Within HSE06, an N vacancy near the interface of Si3N4 on polar Al0.25Ga0.75N surfaces (3.7 Å into amorphous Si3N4 from interface 2 (N face, (000-1), of Al0.25Ga0.75N), site bonded to 3 Si) (remark: one site in one model; includes a wider rearrangement of the stack; the carrier is trapped on other atoms nearby; not converged with the cell's size; this method missed its lab check) is found to have an energy of the 0/-1 transition level relative to the valence-band edge of Al0.25Ga0.75N of 1.94 eV, a trap depth below the Al0.25Ga0.75N conduction band edge, 0/-1 transition of 1.78 eV, an Et − Ev (0/-1), a-Si3N4 of 1.30 eV and a thermodynamic transition level (0/-1), energy below the conduction band minimum of amorphous Si3N4 of 3.14 eV.